Computed values

CaMnRhP₂ in I4̄m2, uniaxially strained by -1% along [100]
functional: PBEsol
remark: without LO-TO splitting
highest Γ-point phonon frequency: 402 cm^-1

AgAu₅Ga₂ in I4/mmm
functional: SOGGA
formation energy from the elements: -0.09 eV per atom

auricupride (AuCu₃)
functional: HSE06
lowest ω_opt(Γ) (< 0 if imaginary): 121.8 cm^-1

ZnSnF6 in R-3
functional: r2SCAN+D3(BJ)
theoretical energy gap: 4.68 eV

Fe₂Co₂NiPt₃ in Fmmm
functional: r2SCAN
average volume per atom: 13.1 A^3/atom

double perovskite strontium aluminum niobate, +2% biaxial strain parallel to (111)
functional: PET-OMAD-S (machine-learned potential)
strain energy per atom: 10.20 meV/atom
⟨σ∥⟩ (tension positive): 6.812 GPa

Ba₂SrCa₇Zn₂ in I4mm
functional: PET-OMat-S (machine-learned potential)
average volume per atom: 40.3 A^3/atom

AgAl₃As₂Se₂ in P4̄m2
functional: r2SCAN
bulk modulus K: 67 GPa

Ti₅WGa₂ in I4/mmm
functional: PBEsol
bulk modulus K: 142 GPa

Ti₃N in Cmmm
functional: HSE06
density of electronic states g(E) within roughly 0.2 eV on either side of the Fermi level: 0.377 states/eV per atom
⟨vF⟩: 4.119 10⁵ m/s

ZrV₂B₆ in P6/mmm
functional: PBEsol+DMFT
maximum dynamically screened moment of a d shell in the paramagnetic state: 0.266 Bohr magnetons
instantaneous d-shell moment (maximum over sites): 1.803 Bohr magnetons
quasiparticle mass renormalization: 1.255

MgCd₄SSe₄ in R3m, using the MgZn₄SSe₄ cell parameters
functional: PBEsol
remark: without LO-TO splitting
highest Γ-point phonon frequency: 381 cm^-1